Computed values

crystal	symmetry	case	functional	remark	result	lab value
Al4SbAs3	P-43m	-	GGA-PBE	-	harmonic mean of the directional hole effective masses 0.186 mₑ; polycrystalline shear modulus in the Voigt-Reuss-Hill approximation 36.20 GPa; VRH Young's modulus 90.83 GPa; frequency of the highest optical mode at Γ in the computed cell 375.6 cm-1; energy of mixing ΔE_mix (reference states: AlSb and AlAs, both in space group F4̄3m) 28.07 meV atom⁻¹	-
trigonal CdHgZnSe₃	P3m1	-	HSE	-	calculated minimum direct band gap 0.790 eV	-
w-BN	P63mc	(10-10) surface, 4.4 Å film	HSE	-	ionisation energy 6.52 eV	-
Ba4ZrSnHf2O12	I4/mmm	-	GGA-PBE	doubtful	harmonic mean of the directional hole effective masses 1.234 mₑ	-
MgZnO2	Cmmm	(010) surface, 15.4 Å film	GGA-PBE	doubtful: it includes the strain energy of another functional's geometry	surface energy γ 3.14 J/m²	-
3C-silicon carbide	F4̄3m	-	optB88-vdW	doubtful: it includes the strain energy of another functional's geometry	formation energy -0.28 eV/atom	formation enthalpy -62.7 kJ/mol, or -0.325 eV/atom (3C, 298 K)
monoclinic silver diphosphide	P2₁/c	(001)-oriented surface, 14.5 Å film	PBE+D3	doubtful: it includes the strain energy of another functional's geometry	surface energy γ 1.21 J/m²	-
Mg3Al2N4	C2/c	neutral Al-on-Mg antisite (6-fold site), 36-atom cell	vdW-DF-C09	-	calculated widest gap in the density of states around E_F 2.427 eV; calculated energy gap between occupied and unoccupied states 0.000 eV	-